Calculated properties

We ran r2SCAN on tetragonal Bi$_2$SnPd$_7$P$_2$ (I4/mmm) and found that its formation enthalpy is -0.41 eV atom⁻¹.
We ran r2SCAN on tetragonal GaPtMg$_2$La (I4mm) and found that its V$_{zz}$ at the La nucleus is 10.8 ×10²¹ V/m², its La quadrupolar asymmetry parameter η$_Q$ is 0.00, its absolute value of eQV_zz/h at the lanthanum nucleus is 54.0 MHz, its frequency of the uppermost La NQR line is 11.6 MHz, its V$_{zz}$ at the Mg nucleus is 0.88 ×10²¹ V/m² and its Mg quadrupolar asymmetry parameter η$_Q$ is 0.63.
We ran r2SCAN+rVV10 shifted to the HSE06 gap on triclinic C$_{10}$H$_8$Cl$_2$Cu$_2$N$_2$ (P$\bar{1}$) and found that its principal refractive index at 589 nm (21° from a) is 1.72, its RI at 589 nm (33° from the c axis) is 2.10 and its index of refraction at 589 nm along a principal axis tilted 59° from b is 2.20.
We ran r2SCAN on rhombohedral SnPu$_3$Li$_3$S$_8$ (R$\bar{3}$m) and found that its V$_{zz}$ at the Li nucleus is 0.03 ×10²¹ V/m², its V$_{zz}$ at the Sn nucleus is -1.61 ×10²¹ V/m² and its Sn quadrupolar asymmetry parameter η$_Q$ is 0.00.
When Sc2RhGe2 (C2/m) is calculated with r2SCAN, the bulk resistivity times mean free path along the axis where the product is largest is 38.7 ×10⁻¹⁶ Ω m².
We ran r2SCAN+rVV10 on monoclinic IrMnTe$_4$ (P2/m) and found that its volume is 25.4 Å³/atom.
When orthorhombic V$_2$Sr$_3$H$_2$O$_5$ (Immm) is calculated with r2SCAN, the band gap pressure coefficient is -16.4 meV/GPa, the theoretical band gap volume deformation potential is 2.00 eV, the theoretical direct band gap deformation potential ∂E$_g$,dir/∂ln V is 1.41 eV, the d(log moment)/d(log volume) is 0.33 and the hydrostatic bulk modulus is 122 GPa.
We ran r2SCAN+rVV10 on Cs3Y2ScS6 (C2/m) and found that its first-neighbor distance r(Sc–S) is 2.64 angstrom, its first-neighbor distance r(Y–S) is 2.75 angstrom and its first-neighbor distance r(Cs–S) is 3.42 angstrom.
When monoclinic SnNpNa$_2$O$_6$ (P2$_1$/c) is calculated with r2SCAN+U, the ⟨V$_{Bader}$⟩(Na) is 8.2 Å3, the ⟨V$_{Bader}$⟩(Np) is 13.9 Å3, the ⟨V$_{Bader}$⟩(Sn) is 9.9 Å3 and the ⟨V$_{Bader}$⟩(O) is 14.5 Å3.
When PrYb₃S₆ (P2₁/m) is calculated with r2SCAN+rVV10, the Pr 5d partial density of states at the Fermi level per eV per Pr atom is 0.030, the Yb 5d partial density of states at the Fermi level per eV per Yb atom is 0.028, the Yb 4f partial density of states at the Fermi level per eV per Yb atom is 1.30 and the S 3p partial density of states at the Fermi level per eV per S atom is 0.18.
When orthorhombic Pd$_3$La$_2$Ge$_3$ (Pmmn) is calculated with r2SCAN, the bulk resistivity times mean free path along the axis where the product is largest is 30.8 ×10⁻¹⁶ Ω m².
We ran r2SCAN+U on BaYCoMnO5 (Cm) and found that its electron occupation of the 3d subshell per manganese atom is 5.0, its occupied Mn 3d band center relative to the Fermi level is -4.10 eV, its electron occupation of the 2p subshell per oxygen atom is 5.1 and its occupied O 2p band center relative to the Fermi level is -3.63 eV.
When tetragonal In$_4$MgCa$_3$ (P4/mmm) is calculated with r2SCAN, the volume is 26.7 Å³/atom.
When tetragonal Pd$_2$CaSr (P4/mmm) is calculated with r2SCAN, the lightness (L*) is 82, the CIELAB a* (+ red, − green) is 2, the colour coordinate b* is 12 and the CIELAB chroma C* is 13.
When orthorhombic AlSc$_3$O$_6$ (Cmc2$_1$) is calculated with r2SCAN, the formation enthalpy is -3.65 eV atom⁻¹.
We ran r2SCAN on monoclinic SnCu$_5$ (C2) and found that its reflectivity at 450 nm is 55 %, its reflectivity at 550 nm is 60 %, its reflectivity at 633 nm is 76 % and its reflectivity at 650 nm is 78 %.